Computed values

a bilayer of MoSSe (Se-Mo-S from the bottom) on WSe2 in AbA BcB stacking, sites lettered from the bottom, anions in capitals, strained to a common lattice / optB86b-vdW (remark: not checked against measurements; sensitive to the choice of valence shells) / perpendicular distance between facing atomic planes of neighbouring layers 3.208 angstrom